Relaxed structures from a DFT study of Nb on Si's site at the C core of the Frank partial of vacancy type in SiC (P63mc)

They can include metastable forms and reference structures, such as a clean host or a free molecule. Learned potentials proposed many of the starting structures, and made any amorphous part.

The defect in the dipole's cell (C360NbSi359, charge -1), relaxed in r2SCAN:
720
Lattice="15.9459 -19.0004 0.0069 16.0182 19.0004 0.1043 0 0 12.3107" pbc="T T T"
Si 19.472 -8.43 0.047
C 14.192 -6.486 0.048
C 21.251 -8.99 0.051
C 19.478 -6.543 0.067
Si 15.978 -5.926 0.064
Si 21.233 -5.859 0.071
C 16.023 -4.057 0.096
C 21.249 -3.996 0.087
C 10.697 -3.715 0.064
Si 17.788 -3.433 0.099
Si 12.532 -3.325 0.098
C 17.861 -1.562 0.132
Si 16.121 -0.931 0.144
Si 21.35 -0.905 0.129
C 9.024 3.046 0.098
C 14.293 3.415 0.144
C 19.491 3.42 0.135
Si 10.748 3.784 0.129
Si 21.253 3.976 0.127
Si 16.033 4.057 0.135
C 10.709 5.641 0.103
Si 7.124 5.768 0.058
C 21.279 5.843 0.099
C 16.013 5.932 0.112
Si 12.468 6.393 0.108
Si 17.774 6.567 0.105
C 7.129 7.671 0.061
C 12.475 8.269 0.09
C 17.77 8.461 0.087
Si 10.665 8.695 0.081
Si 15.995 9.079 0.087
C 10.665 10.574 0.065
C 12.647 -1.495 0.179
Si 10.928 -0.822 0.188
C 16.111 0.933 0.168
C 21.255 0.918 0.237
C 11.028 0.96 0.211
Si 19.53 1.547 0.181
Si 14.376 1.554 0.183
Nb 8.933 0.977 0.529
Si 6.367 0.184 1.33
C 7.983 -3.344 1.438
Si 4.456 -2.327 1.435
C 4.501 -0.369 1.367
Si 0.795 0.321 1.441
C 25.279 0.461 1.429
C 16.794 -16.755 1.481
C 18.627 -14.203 1.526
C 13.24 -14.038 1.51
Si 15.036 -13.489 1.52
C 15.046 -11.57 1.546
C 9.734 -11.103 1.524
Si 13.288 -10.824 1.54
C 7.944 -8.396 1.508
Si 11.513 -8.15 1.542
C 6.158 -5.692 1.486
Si 7.964 -5.247 1.476
C 2.627 -2.909 1.456
Si 27.19 0.527 1.523
C 6.399 2.273 1.481
Si 2.676 2.874 1.478
Si 20.416 -13.519 1.55
C 20.407 -11.587 1.575
Si 18.611 -10.995 1.563
C 18.598 -9.095 1.58
C 13.266 -8.93 1.556
C 23.925 -8.737 1.601
Si 16.829 -8.455 1.576
Si 22.118 -8.298 1.595
C 16.841 -6.566 1.599
C 22.116 -6.432 1.607
C 11.515 -6.267 1.559
Si 18.607 -5.932 1.608
Si 13.334 -5.828 1.588
Si 23.864 -5.702 1.602
C 18.641 -4.061 1.632
C 13.385 -3.977 1.63
C 23.841 -3.885 1.602
Si 15.171 -3.412 1.639
Si 20.393 -3.399 1.632
Si 9.799 -3.015 1.602
Si 25.491 -2.962 1.598
C 29.112 -2.931 1.58
Si 24.222 -1.085 1.562
C 30.903 -0.307 1.558
C 27.375 2.52 1.579
Si 29.191 3.024 1.589
Si 8.074 3.385 1.629
Si 23.882 3.787 1.586
C 8.029 5.272 1.625
C 23.937 5.64 1.599
C 18.642 5.929 1.647
Si 25.757 5.996 1.611
Si 9.791 6.121 1.636
Si 15.13 6.539 1.648
Si 20.419 6.498 1.637
C 9.801 8 1.624
Si 7.984 8.387 1.605
C 15.126 8.426 1.629
C 20.419 8.383 1.621
Si 23.995 8.712 1.614
Si 13.333 8.95 1.627
Si 18.657 9.069 1.622
C 13.321 10.848 1.609
C 18.64 10.968 1.607
Si 11.512 11.309 1.603
Si 22.2 11.4 1.607
Si 16.858 11.63 1.606
C 11.496 13.222 1.593
C 16.84 13.553 1.589
Si 13.217 14.094 1.588
Si 18.636 14.164 1.585
Si 14.973 16.756 1.568
C 15.255 -1.548 1.68
C 20.482 -1.542 1.664
Si 13.524 -0.905 1.706
Si 18.724 -0.933 1.672
C 13.54 0.935 1.73
C 18.68 0.929 1.714
Si 16.948 1.563 1.704
C 11.68 3.336 1.685
C 16.893 3.44 1.677
C 22.096 3.354 1.668
Si 13.411 3.995 1.679
Si 18.643 4.051 1.671
C 13.376 5.849 1.651
C 9.851 -1.158 1.776
Si 11.787 1.517 1.754
Si 22.178 1.497 1.806
C 8.613 -0.206 2.29
C 7.193 -0.682 2.748
Si 3.565 0.297 2.94
Si 24.47 1.265 2.928
C 14.05 -16.693 3.019
Si 15.879 -16.1 3.025
Si 8.846 -7.861 3.047
C 8.828 -5.962 3.03
Si 5.294 -4.981 3.018
C 5.311 -3.054 2.988
Si 7.133 -2.588 2.953
C 1.723 -0.33 2.97
C 3.604 2.23 3.007
Si 5.427 2.899 3.038
C 15.921 -14.174 3.054
Si 17.719 -13.558 3.067
Si 12.386 -13.3 3.053
C 17.721 -11.638 3.095
C 12.388 -11.385 3.075
Si 15.945 -10.969 3.089
Si 21.265 -10.877 3.123
Si 10.639 -10.575 3.066
C 15.936 -9.073 3.108
C 21.251 -8.99 3.128
C 10.601 -8.682 3.075
Si 14.178 -8.365 3.101
Si 19.472 -8.43 3.125
Si 24.799 -8.03 3.142
C 14.192 -6.486 3.124
C 19.478 -6.543 3.144
C 24.8 -6.162 3.14
Si 15.978 -5.926 3.14
Si 21.234 -5.859 3.148
Si 10.654 -5.572 3.096
Si 26.52 -5.255 3.139
C 10.693 -3.702 3.14
Si 22.988 -3.307 3.14
C 26.491 -3.328 3.135
Si 28.159 -2.326 3.116
C 23.15 -1.416 3.124
C 28.075 -0.27 3.076
Si 29.964 0.354 3.096
C 24.706 3.094 3.109
Si 26.546 3.318 3.125
C 5.395 4.868 3.081
C 26.608 5.246 3.147
Si 23.078 6.318 3.146
C 7.127 7.672 3.146
C 10.665 10.573 3.144
C 21.301 10.835 3.148
C 15.975 10.981 3.148
Si 14.175 11.556 3.145
Si 19.533 11.571 3.145
C 14.147 13.496 3.13
C 19.514 13.485 3.128
Si 15.927 14.186 3.126
C 15.904 16.115 3.109
Si 17.725 16.744 3.098
C 16.023 -4.056 3.171
C 21.249 -3.996 3.165
Si 17.788 -3.433 3.176
Si 12.535 -3.328 3.172
C 17.86 -1.562 3.207
C 12.653 -1.501 3.244
Si 16.119 -0.931 3.217
Si 21.351 -0.905 3.206
C 16.108 0.933 3.242
C 8.994 2.875 3.19
C 14.292 3.415 3.223
C 19.491 3.42 3.212
Si 10.743 3.756 3.215
Si 21.253 3.976 3.204
Si 16.032 4.057 3.213
C 10.693 5.616 3.184
Si 7.119 5.77 3.151
C 21.279 5.843 3.177
C 16.012 5.932 3.19
Si 12.463 6.383 3.186
Si 17.774 6.567 3.183
C 23.078 8.196 3.152
C 12.471 8.261 3.169
C 17.77 8.46 3.165
Si 10.663 8.693 3.161
Si 21.322 8.943 3.157
Si 15.994 9.077 3.165
Si 10.933 -0.855 3.282
C 11.014 0.929 3.338
C 21.255 0.919 3.314
Si 19.53 1.547 3.258
Si 14.373 1.554 3.256
Si 9.199 1.024 3.526
Si 6.316 0.176 4.354
C 7.986 -3.346 4.514
C 2.617 -2.915 4.537
Si 4.439 -2.333 4.515
C 4.472 -0.38 4.451
Si 0.79 0.32 4.521
C 25.279 0.461 4.507
C 16.792 -16.756 4.557
C 18.625 -14.203 4.602
C 13.24 -14.038 4.587
Si 15.036 -13.49 4.597
Si 20.412 -13.52 4.628
C 15.046 -11.57 4.623
C 9.734 -11.104 4.601
Si 18.61 -10.996 4.64
Si 13.288 -10.824 4.617
C 13.266 -8.93 4.633
C 7.945 -8.396 4.586
Si 11.513 -8.149 4.618
C 11.515 -6.265 4.633
C 6.158 -5.692 4.564
Si 7.965 -5.246 4.557
Si 24.221 -1.085 4.639
C 30.901 -0.307 4.636
Si 27.191 0.527 4.601
C 6.354 2.268 4.566
Si 2.673 2.874 4.556
Si 14.971 16.755 4.646
C 20.405 -11.588 4.651
C 18.598 -9.095 4.657
C 23.926 -8.738 4.68
Si 16.83 -8.455 4.653
Si 22.118 -8.299 4.672
C 16.841 -6.566 4.676
C 22.116 -6.433 4.685
Si 18.608 -5.933 4.685
Si 13.335 -5.829 4.664
Si 23.864 -5.702 4.68
C 18.641 -4.062 4.709
C 13.389 -3.979 4.704
C 23.841 -3.885 4.679
Si 15.174 -3.414 4.714
Si 20.393 -3.399 4.709
Si 9.804 -3.013 4.687
Si 25.491 -2.962 4.676
C 29.111 -2.932 4.658
C 20.483 -1.542 4.74
Si 18.725 -0.933 4.748
C 27.375 2.52 4.657
Si 29.191 3.023 4.666
Si 8.04 3.311 4.709
C 22.096 3.353 4.746
Si 23.882 3.787 4.664
Si 18.644 4.051 4.748
C 8.033 5.225 4.694
C 23.937 5.64 4.676
C 13.373 5.846 4.73
C 18.642 5.929 4.725
Si 25.757 5.995 4.689
Si 9.782 6.106 4.716
Si 15.129 6.538 4.725
Si 20.42 6.497 4.715
C 9.799 7.99 4.701
Si 7.984 8.386 4.684
C 15.125 8.425 4.707
C 20.419 8.383 4.7
Si 23.995 8.712 4.692
Si 13.332 8.947 4.704
Si 18.657 9.068 4.702
C 13.32 10.846 4.686
C 18.64 10.967 4.688
Si 11.511 11.308 4.681
Si 22.2 11.4 4.686
Si 16.857 11.628 4.685
C 11.496 13.222 4.671
C 16.836 13.55 4.669
Si 13.216 14.093 4.666
Si 18.631 14.16 4.663
C 15.26 -1.55 4.754
Si 13.53 -0.911 4.778
C 13.553 0.93 4.806
C 18.68 0.929 4.789
Si 16.949 1.562 4.778
C 11.679 3.327 4.766
C 16.894 3.44 4.753
Si 13.412 3.994 4.757
C 9.925 -1.176 4.872
Si 11.816 1.511 4.853
Si 22.178 1.497 4.883
C 8.747 -0.078 5.18
C 7.269 -0.571 5.738
Si 7.172 -2.526 6.005
Si 3.558 0.295 6.018
Si 24.47 1.265 6.006
C 14.05 -16.693 6.097
Si 15.879 -16.101 6.103
C 15.92 -14.174 6.132
Si 17.718 -13.558 6.145
Si 12.386 -13.3 6.131
Si 10.639 -10.575 6.143
Si 8.847 -7.861 6.125
C 8.831 -5.962 6.108
Si 5.308 -4.962 6.095
C 5.338 -3.018 6.062
C 1.717 -0.33 6.051
C 3.592 2.23 6.088
Si 5.409 2.903 6.112
C 17.721 -11.638 6.173
C 12.388 -11.385 6.152
Si 15.945 -10.969 6.167
Si 21.267 -10.881 6.198
C 15.936 -9.073 6.186
C 21.252 -8.993 6.206
C 10.601 -8.683 6.151
Si 14.178 -8.366 6.178
Si 19.473 -8.431 6.202
Si 24.8 -8.03 6.219
C 14.193 -6.487 6.2
C 19.478 -6.544 6.222
C 24.8 -6.161 6.218
Si 15.979 -5.927 6.217
Si 21.234 -5.859 6.226
Si 10.658 -5.576 6.173
Si 26.52 -5.255 6.217
C 16.025 -4.057 6.247
C 21.248 -3.996 6.242
C 10.702 -3.71 6.217
Si 12.543 -3.334 6.249
Si 22.988 -3.307 6.218
C 26.491 -3.328 6.212
Si 28.159 -2.326 6.194
C 23.15 -1.417 6.201
C 28.075 -0.27 6.155
Si 29.964 0.353 6.175
C 24.706 3.094 6.186
Si 26.546 3.318 6.203
C 5.389 4.87 6.159
C 26.608 5.246 6.225
Si 7.122 5.753 6.22
Si 23.078 6.318 6.224
C 7.13 7.66 6.217
C 23.078 8.196 6.23
C 12.47 8.26 6.246
C 17.769 8.46 6.244
Si 10.662 8.691 6.238
Si 21.323 8.944 6.236
Si 15.994 9.077 6.243
C 10.664 10.571 6.221
C 21.303 10.836 6.227
C 15.974 10.981 6.227
Si 14.175 11.556 6.222
Si 19.537 11.577 6.223
C 14.147 13.496 6.208
C 19.525 13.497 6.205
Si 15.926 14.186 6.205
C 15.902 16.114 6.188
Si 17.722 16.744 6.178
Si 17.79 -3.434 6.253
C 17.864 -1.563 6.283
C 12.68 -1.508 6.324
Si 16.125 -0.932 6.293
Si 21.35 -0.905 6.284
C 16.115 0.932 6.318
Si 19.53 1.547 6.334
Si 14.383 1.553 6.334
C 8.992 2.87 6.272
C 14.294 3.413 6.298
C 19.491 3.419 6.289
Si 10.738 3.753 6.295
Si 21.254 3.976 6.282
Si 16.034 4.057 6.29
C 10.692 5.612 6.262
C 21.279 5.843 6.255
C 16.012 5.931 6.267
Si 12.462 6.381 6.264
Si 17.774 6.567 6.261
Si 10.971 -0.863 6.369
C 11.043 0.926 6.424
C 21.255 0.918 6.391
Si 9.226 1.03 6.572
Si 6.358 0.224 7.398
C 4.496 -0.363 7.519
C 16.791 -16.755 7.638
C 6.164 -5.684 7.64
Si 7.969 -5.235 7.629
C 7.997 -3.327 7.579
C 2.628 -2.907 7.613
Si 4.455 -2.313 7.589
Si 0.793 0.321 7.601
C 25.279 0.461 7.585
C 6.356 2.285 7.642
Si 2.671 2.874 7.636
C 18.624 -14.202 7.681
C 13.24 -14.038 7.665
Si 15.036 -13.49 7.676
Si 20.41 -13.518 7.705
C 15.047 -11.57 7.701
C 20.404 -11.586 7.729
C 9.734 -11.103 7.679
Si 18.61 -10.995 7.718
Si 13.289 -10.824 7.695
C 18.598 -9.095 7.735
C 13.268 -8.931 7.711
Si 16.829 -8.455 7.731
C 7.945 -8.396 7.663
Si 22.118 -8.299 7.75
Si 11.515 -8.153 7.695
C 11.52 -6.272 7.709
Si 13.338 -5.833 7.742
C 29.112 -2.932 7.736
Si 24.221 -1.085 7.717
C 30.902 -0.307 7.716
Si 27.19 0.527 7.679
C 27.375 2.52 7.735
Si 29.192 3.024 7.745
Si 23.882 3.787 7.742
C 11.496 13.222 7.749
C 16.841 13.554 7.746
Si 13.217 14.094 7.744
Si 18.637 14.168 7.74
Si 14.972 16.755 7.725
C 23.925 -8.738 7.755
C 16.84 -6.565 7.754
C 22.115 -6.433 7.762
Si 18.607 -5.932 7.763
Si 23.864 -5.702 7.757
C 18.64 -4.061 7.787
C 13.395 -3.984 7.781
C 23.84 -3.885 7.757
Si 15.179 -3.416 7.792
Si 20.393 -3.399 7.788
Si 9.816 -3.014 7.759
Si 25.49 -2.962 7.753
C 15.274 -1.553 7.832
C 20.482 -1.542 7.819
Si 18.724 -0.934 7.827
Si 8.043 3.317 7.786
C 11.684 3.33 7.842
C 16.895 3.439 7.83
C 22.095 3.353 7.824
Si 13.415 3.996 7.834
Si 18.644 4.051 7.825
C 8.033 5.227 7.769
C 23.937 5.64 7.754
C 13.375 5.847 7.807
C 18.643 5.929 7.802
Si 25.757 5.996 7.766
Si 9.781 6.108 7.793
Si 15.13 6.539 7.803
Si 20.42 6.498 7.792
C 9.799 7.991 7.778
Si 7.984 8.386 7.756
C 15.125 8.425 7.785
C 20.419 8.383 7.777
Si 23.995 8.713 7.77
Si 13.332 8.947 7.782
Si 18.658 9.071 7.779
C 13.32 10.847 7.764
C 18.642 10.971 7.765
Si 11.511 11.308 7.758
Si 22.202 11.405 7.762
Si 16.859 11.631 7.762
C 9.945 -1.178 7.936
Si 13.551 -0.912 7.856
C 13.57 0.93 7.884
C 18.682 0.928 7.867
Si 11.836 1.515 7.931
Si 16.952 1.561 7.856
Si 22.177 1.497 7.961
C 8.763 -0.065 8.203
C 7.283 -0.56 8.784
C 5.348 -3.01 9.136
Si 7.182 -2.517 9.072
C 1.732 -0.326 9.13
Si 3.582 0.302 9.093
Si 24.47 1.265 9.084
C 14.05 -16.692 9.175
Si 15.879 -16.1 9.182
C 15.921 -14.174 9.211
Si 17.718 -13.557 9.224
Si 12.386 -13.3 9.208
C 12.388 -11.385 9.23
Si 15.945 -10.969 9.245
Si 10.639 -10.575 9.221
C 10.602 -8.682 9.229
Si 8.847 -7.859 9.201
C 8.832 -5.959 9.182
Si 10.662 -5.584 9.245
Si 5.313 -4.956 9.171
C 28.075 -0.27 9.233
C 3.599 2.235 9.167
Si 5.417 2.911 9.188
C 5.39 4.875 9.236
C 17.721 -11.637 9.251
Si 21.265 -10.876 9.275
C 15.936 -9.073 9.264
C 21.25 -8.99 9.284
Si 14.178 -8.365 9.257
Si 19.472 -8.429 9.28
Si 24.799 -8.03 9.296
C 14.192 -6.486 9.281
C 19.477 -6.543 9.3
C 24.799 -6.162 9.295
Si 15.978 -5.927 9.297
Si 21.233 -5.859 9.303
Si 26.52 -5.255 9.294
C 16.023 -4.057 9.329
C 21.248 -3.996 9.32
C 10.713 -3.726 9.283
Si 17.789 -3.434 9.332
Si 12.549 -3.338 9.324
Si 22.988 -3.307 9.296
C 26.491 -3.328 9.29
Si 28.159 -2.326 9.272
C 23.149 -1.416 9.279
Si 29.965 0.354 9.253
C 9 2.876 9.346
C 24.706 3.094 9.264
Si 26.546 3.319 9.281
C 26.608 5.246 9.303
C 10.693 5.619 9.337
Si 7.118 5.769 9.289
C 21.279 5.843 9.332
C 16.014 5.932 9.344
Si 23.078 6.318 9.301
Si 12.464 6.384 9.342
Si 17.775 6.568 9.338
C 7.126 7.672 9.289
C 23.078 8.196 9.307
C 12.471 8.262 9.324
C 17.77 8.462 9.321
Si 10.663 8.693 9.314
Si 21.323 8.946 9.313
Si 15.995 9.079 9.32
C 10.664 10.573 9.297
C 21.304 10.839 9.303
C 15.976 10.983 9.304
Si 14.176 11.558 9.299
Si 19.539 11.58 9.3
C 14.149 13.498 9.285
C 19.529 13.502 9.282
Si 15.929 14.189 9.282
C 15.908 16.117 9.265
Si 17.731 16.749 9.255
C 17.863 -1.563 9.365
C 12.698 -1.514 9.396
Si 10.998 -0.869 9.426
Si 16.124 -0.932 9.377
Si 21.35 -0.905 9.362
C 16.12 0.931 9.398
Si 19.53 1.547 9.414
Si 14.391 1.554 9.414
C 14.298 3.415 9.375
C 19.491 3.419 9.367
Si 10.745 3.761 9.371
Si 21.253 3.976 9.36
Si 16.036 4.058 9.367
C 11.06 0.921 9.485
C 21.255 0.918 9.47
Si 9.251 1.036 9.616
Si 6.393 0.243 10.482
C 4.525 -0.359 10.603
C 16.794 -16.754 10.715
C 13.24 -14.038 10.743
C 7.945 -8.395 10.74
C 6.165 -5.683 10.717
Si 7.97 -5.237 10.704
C 8.003 -3.33 10.654
C 2.636 -2.903 10.691
Si 4.466 -2.311 10.666
Si 0.797 0.322 10.676
C 25.278 0.461 10.663
C 6.377 2.295 10.72
Si 2.675 2.876 10.713
C 18.627 -14.202 10.759
Si 15.036 -13.489 10.753
Si 20.415 -13.518 10.784
C 15.046 -11.57 10.779
C 20.406 -11.586 10.808
C 9.734 -11.103 10.757
Si 18.611 -10.995 10.796
Si 13.289 -10.824 10.773
C 18.598 -9.095 10.813
C 13.267 -8.931 10.789
C 23.924 -8.736 10.833
Si 16.829 -8.455 10.809
Si 22.117 -8.298 10.827
Si 11.514 -8.151 10.775
C 16.84 -6.565 10.833
C 22.115 -6.432 10.84
C 11.516 -6.268 10.791
Si 18.607 -5.932 10.842
Si 13.335 -5.829 10.823
Si 23.864 -5.702 10.835
C 23.84 -3.885 10.835
Si 9.831 -3.044 10.82
Si 25.49 -2.962 10.831
C 29.113 -2.931 10.813
Si 24.221 -1.085 10.795
C 30.904 -0.306 10.792
Si 27.19 0.527 10.756
C 27.374 2.52 10.812
Si 29.191 3.024 10.822
Si 23.882 3.787 10.819
C 8.027 5.26 10.83
C 23.937 5.64 10.832
Si 25.757 5.996 10.844
Si 7.984 8.388 10.833
Si 23.995 8.713 10.847
C 13.321 10.849 10.84
C 18.643 10.972 10.841
Si 11.512 11.309 10.835
Si 22.203 11.405 10.84
Si 16.86 11.632 10.839
C 11.496 13.223 10.826
C 16.844 13.556 10.823
Si 13.217 14.094 10.821
Si 18.641 14.17 10.817
Si 14.974 16.756 10.802
C 18.64 -4.061 10.866
C 13.388 -3.978 10.867
Si 15.174 -3.414 10.874
Si 20.392 -3.399 10.866
C 15.261 -1.55 10.917
C 20.482 -1.542 10.897
Si 13.533 -0.906 10.943
Si 18.724 -0.933 10.907
C 18.681 0.928 10.947
Si 16.95 1.562 10.938
C 11.69 3.342 10.913
Si 8.07 3.355 10.859
C 16.894 3.44 10.91
C 22.095 3.353 10.901
Si 13.418 4 10.909
Si 18.644 4.051 10.904
C 13.379 5.852 10.883
C 18.643 5.929 10.88
Si 9.785 6.119 10.869
Si 15.131 6.541 10.88
Si 20.42 6.498 10.87
C 9.8 7.999 10.854
C 15.126 8.427 10.862
C 20.419 8.384 10.854
Si 13.334 8.951 10.859
Si 18.658 9.072 10.856
C 9.976 -1.224 10.965
C 13.569 0.934 10.957
Si 11.832 1.526 10.999
Si 22.177 1.497 11.039
C 8.826 -0.176 11.146
C 7.384 -0.567 11.86
Si 5.315 -4.959 12.249
C 5.356 -3.007 12.214
Si 7.2 -2.539 12.165
C 1.733 -0.327 12.204
Si 3.581 0.303 12.168
Si 24.47 1.265 12.162
C 3.605 2.234 12.244
C 14.05 -16.692 12.252
Si 15.88 -16.1 12.259
C 15.921 -14.173 12.288
Si 17.719 -13.557 12.301
Si 12.386 -13.3 12.286
C 17.722 -11.637 12.329
C 12.388 -11.385 12.308
Si 15.945 -10.969 12.323
Si 10.639 -10.575 12.299
C 15.936 -9.073 12.342
C 10.601 -8.682 12.308
Si 14.177 -8.365 12.335
Si 8.846 -7.86 12.279
C 8.828 -5.961 12.262
Si 10.656 -5.579 12.331
Si 28.16 -2.326 12.349
C 28.075 -0.27 12.31
Si 29.965 0.354 12.33
Si 5.426 2.901 12.263
C 24.706 3.094 12.342
C 5.397 4.869 12.317
C 15.907 16.117 12.342
Si 17.731 16.748 12.33
Si 21.266 -10.877 12.354
Si 24.799 -8.03 12.374
C 24.799 -6.161 12.373
Si 26.52 -5.255 12.372
Si 22.988 -3.307 12.373
C 26.491 -3.328 12.368
C 23.15 -1.416 12.357
Si 26.546 3.319 12.358
C 26.608 5.246 12.38
Si 23.078 6.318 12.379
C 23.078 8.196 12.385
Si 21.323 8.945 12.39
C 21.303 10.837 12.379
C 15.975 10.982 12.38
Si 14.176 11.558 12.377
Si 19.539 11.579 12.377
C 14.148 13.498 12.362
C 19.529 13.502 12.36
Si 15.929 14.188 12.358
